DFT results

An inhibitor layer of tris(dimethylamino)(methyl)silane (bound by SiMe(NMe2)3 → SiC7H20N3* + ½ H2) on bare Cu(111) slab (1.48 nm² surface unit cell) was studied in r2SCAN+rVV10 (remark: this method missed its lab check on layers' densities and losses; the full layer is unfavourable at 200 °C and 100 Pa; this layer may not form), where its saturation coverage, until sites run out or further molecules gain over 0.5 eV less than the first equals 2.0 molecules per nm². An inhibitor layer of benzaldehyde (bound by benzaldehyde → C7H5O* + ½ H2) on bare Mo(110) (1.54 nm² cell) was studied in r2SCAN+rVV10 (remark: this method missed its lab check on layers' densities and losses), where its saturation coverage, until sites run out or further molecules gain over 2.0 eV less than the first equals 2.0 molecules per nm². An inhibitor layer of pivalic acid (bound by tBuCOOH + OH* → C5H9O2* + H2O) on amorphous Al2O3 with 7.2 OH per nm² (1.11 nm² cell) was studied in ωB97M-V//r2SCAN+rVV10 (remark: r2SCAN+rVV10 missed its lab check on layers' densities and losses; one patch of a glass that a learned potential made; the slab has a lower form), where its saturation coverage, until sites run out or further molecules gain over 1.0 eV less than the first equals 3.6 molecules per nm². An inhibitor layer of methanesulfonic acid (bound by MeSO3H + OH* → CH3SO3* + H2O) on amorphous SiO2 with 4.1 OH per 100 Å² of surface (1.45 nm² surface unit cell) was studied in ωB97M-V//r2SCAN+rVV10 (remark: r2SCAN+rVV10 missed its lab check on layers' densities and losses; one patch of a glass that a learned potential made; the slab has a lower form), where its saturation coverage, until sites run out or further molecules gain over 0.7 eV less than the first equals 3.4 molecules per nm². An inhibitor layer of ethanol (bound by EtOH → C2H5O* + ½ H2) on bare W(110) slab (1.48 nm² surface unit cell) was studied in RPBE//r2SCAN+rVV10 (remark: r2SCAN+rVV10 missed its lab check on layers' densities and losses), where its saturation coverage, until sites run out or further molecules gain over 1.2 eV less than the first equals 6.1 molecules per nm². Within HSE06-D3(BJ)//r2SCAN+rVV10, an inhibitor layer of methanesulfonic acid (bound by MeSO3H + NH2* → CH3SO3* + NH3) on amorphous Si3N4 with 4.3×10¹⁴ cm⁻² NH2 and 4.3×10¹⁴ cm⁻² NH (1.16 nm² surface unit cell) (remark: r2SCAN+rVV10 missed its lab check on layers' densities and losses; one patch of a glass that a learned potential made; the slab has a lower form) is found to have a saturation coverage, until sites run out or further molecules gain over 0.8 eV less than the first of 3.4 molecules per nm². Within r2SCAN+rVV10, an inhibitor layer of acetic acid (bound by AcOH → C2H3O2* + ½ H2) on bare Co(0001) slab (1.47 nm² surface unit cell) (remark: this method missed its lab check on layers' densities and losses) is found to have a saturation coverage, until sites run out or further molecules gain over 0.9 eV less than the first of 6.8 molecules per nm². Within optB88-vdW//r2SCAN+rVV10, an inhibitor layer of pyridine (bound by pyridine → C5H4N* + H*) on amorphous MoO3 with 4.1 OH per nm² (a model of molybdenum's native oxide) (1.46 nm² cell) (remark: r2SCAN+rVV10 missed its lab check on layers' densities and losses; its electronic state is in doubt; not fully relaxed; one more molecule would fit; one patch of a glass that a learned potential made; sensitive to the site; some protons have moved; this layer may not form) is found to have a saturation coverage, until sites run out or further molecules gain over 1.0 eV less than the first of 1.4 molecules per nm². Within ωB97M-V//r2SCAN+rVV10, an inhibitor layer of ethanol (bound by EtOH + OH* → C2H5O* + H2O) on hydroxylated m-ZrO2(-111) slab carrying 4.5 bridging OH per nm² (1.33 nm² surface unit cell) (remark: r2SCAN+rVV10 missed its lab check on layers' densities and losses) is found to have a saturation coverage, until sites run out or further molecules gain over 0.8 eV less than the first of 4.5 molecules per nm². An inhibitor layer of imidazole (bound by imidazole + OH* → C3H3N2* + H2O) on amorphous HfO2 with 6.7 OH per 100 Å² of surface (1.19 nm² surface unit cell) was studied in ωB97M-V//r2SCAN+rVV10 (remark: r2SCAN+rVV10 missed its lab check on layers' densities and losses; one patch of a glass that a learned potential made; the full layer is unfavourable at 200 °C and 100 Pa), where its saturation coverage, until sites run out or further molecules gain over 0.5 eV less than the first equals 3.3 molecules per nm². An inhibitor layer of trimethoxy(propyl)silane (bound by Si(nPr)(OMe)3 → SiC5H13O2* + CH3O*) on bare (100) face of TiN (1.78 nm² surface unit cell) was studied in r2SCAN+rVV10 (remark: this method missed its lab check on layers' densities and losses; its electronic state is in doubt), where its saturation coverage, until sites run out or further molecules gain over 0.5 eV less than the first equals 1.7 molecules per nm². An inhibitor layer of 3-hexyne (bound by hexyne → C6H9* + ½ H2) on bare Ru(0001) slab (1.57 nm² surface unit cell) was studied in r2SCAN+rVV10 (remark: this method missed its lab check on layers' densities and losses), where its saturation coverage, until sites run out or further molecules gain over 2.0 eV less than the first equals 3.2 molecules per nm².